Computed values

RuRh2Pt (space group P4mm), (110) surface, 7.6 Å film; MACE-MPA-0 (machine-learned potential); surface energy: 2.39 J/m^2
CaMgIn(100) surface (space group #129), 17.8 Å thick film; MACE-MPA-0 (machine-learned potential); surface energy: 0.67 J/m^2
CoPt3 (space group R-3m), (11-20) surface, 8.2 Å film; HSE06 (remark: doubtful: it includes the strain energy of another functional's geometry); surface energy: 2.12 J/m^2
KNaCd2Sb2(11-20) surface (space group #164), 4.8 Å thick film; PET-OMAD-S (machine-learned potential); surface energy: 0.34 J/m^2
Ru6Pt(11-20) surface (space group #166), 4.0 Å thick film; PBEsol; surface energy: 3.07 J/m^2
vanadium tetraphosphide(001) surface (space group #12), 4.9 Å thick film; MACE-MPA-0 (machine-learned potential); surface energy: 1.45 J/m^2
CaZn2Al2 (space group I4/mmm), (100) surface, 8.2 Å film; LDA (remark: doubtful: it includes the strain energy of another functional's geometry); surface energy: 1.24 J/m^2
Sn2MnTe4(100) surface (space group #12), 13.5 Å thick film; r²SCAN (remark: doubtful: it includes the strain energy of another functional's geometry); surface energy: 0.23 J/m^2
TlHfS2F(010) surface (space group #11), 5.5 Å thick film; HSE06; surface energy: 0.55 J/m^2
MgCd2Se3(110) surface (space group #12), 11.2 Å thick film; r²SCAN; surface energy: 0.48 J/m^2
CaSnO3 (space group R-3), (11-20) surface, 5.5 Å film; r²SCAN; surface energy: 1.25 J/m^2
Ru3CuAl2(10-10) surface (space group #164), 10.9 Å thick film; rev-vdW-DF2 (remark: doubtful: it includes the strain energy of another functional's geometry); surface energy: 2.51 J/m^2
Ga5P2As2Sb (space group C2), (100) surface, 17.9 Å film; HISS (remark: doubtful: it includes the strain energy of another functional's geometry); surface energy: 1.21 J/m^2
Mg2LaSnGe(100) surface (space group #107), 13.2 Å thick film; MS-PBEl (remark: doubtful: it includes the strain energy of another functional's geometry); surface energy: 1.03 J/m^2
CaRuNiGa2(100) surface (space group #119), 4.1 Å thick film; vdW-DF2 (remark: doubtful: it includes the strain energy of another functional's geometry); surface energy: 0.97 J/m^2
CsH2N(110) surface (space group #11), 9.6 Å thick film; SCAN (remark: doubtful: it includes the strain energy of another functional's geometry); surface energy: 0.08 J/m^2
WCrB2(110) surface (space group #109), 4.3 Å thick film; HISS (remark: doubtful: it includes the strain energy of another functional's geometry); surface energy: 3.04 J/m^2
RbK5P2(11-20) surface (space group #156), 8.5 Å thick film; PBEsol; surface energy: 0.25 J/m^2
ScMnGe(100) surface (space group #129), 9.5 Å thick film; BEEF-vdW (remark: doubtful: it includes the strain energy of another functional's geometry); surface energy: 1.71 J/m^2
Cs2SrZn2S4(110) surface (space group #12), 11.8 Å thick film; HSE06 (remark: doubtful: it includes the strain energy of another functional's geometry); surface energy: 0.34 J/m^2
ZrCoSi (space group Pnma), (010) surface, 3.8 Å film; r²SCAN; surface energy: 2.47 J/m^2
LaFe2Si (space group R-3m), (11-20) surface, 4.0 Å film; r2SCAN+rVV10; surface energy: 1.67 J/m^2
Zr4Co (space group Ibam), (010) surface, 18.9 Å film; HSE06 (remark: doubtful: it includes the strain energy of another functional's geometry); surface energy: 1.58 J/m^2
MgScPt(10-10) surface (space group #189), 6.1 Å thick film; r²SCAN; surface energy: 1.35 J/m^2